Crystal & Symmetry & System & Theory & Remark & Result \\
\hline
amorphous HfO$_2$ surface with F at an areal density of 6.7 atoms/nm² & - & Cl atom (bonded to Zr, and to Hf of the surface; one of 2 alike) of intact adsorbed ZrCl4, 0.84 nm⁻² coverage & HSE06 ΔSCF on r2SCAN+rVV10 geometries & its lab check passed, but had no case like this; one small patch, and a learned potential made the glass; the surface is metastable, as it has a lower form; a bond of the surface opens & binding energy E$_b$ of the chlorine 2p3/2 level with respect to the vacuum level of the surface without adsorbates (calibrated to one measured line) 204.96 eV \\
alpha-quartz SiO2 & P3221 & Ga on Si's site next to interstitial Na, charge +1, spin 1/2, about C1 symmetry, nucleus: Na with 6 O at 2.18 to 2.58 Å, part of the defect, 3.47 Å from the atom with the most spin & hybrid DFT (HSE06) & HSE06, which gave the structure, may spread the hole too far; the isotropic part lacks core polarization & ²³Na Fermi contact term -0.02 MHz; anisotropic ²³Na hyperfine constant b (A∥ = a + 2b) 0.40 MHz \\